Crystal  Case  Method  Remark  Lower limit of log10 of the uptake rate on TiN(100) over that on Si3N4 (150 °C)  Lower limit of log10 of the uptake rate on TiN(100) over that on Si3N4 (250 °C)  Lower limit of log10 of the uptake rate on TiN(100) over that on Si3N4 (350 °C)  Upper limit of log10 of the uptake rate on TiN(100) over that on Si3N4 (150 °C)  Upper limit of log10 of the uptake rate on TiN(100) over that on Si3N4 (250 °C)  Upper limit of log10 of the uptake rate on TiN(100) over that on Si3N4 (350 °C)
bare TiN(100) compared with a-Si3N4 terminated by 4.3 NH2 and 4.3 NH groups per nm²  initial uptake of RuO4 after the inhibitor pyrrole (100 Pa; a full layer wherever it stays), precursor at 10 Pa  transition-state theory on r2SCAN+rVV10 (no better than guessing on published processes)  this method missed its lab check on sticking probabilities; first steps on ideal surfaces, not a film's selectivity; one patch of a glass that a learned potential made; the limits are for a further step that takes 1 s or no time; the slab has a lower form; this approach missed its lab check on selectivity; uptake on Si3N4 is rough; uptake on TiN(100) may be too high  7.5  6.9  6.4  10.4  9.2  8.4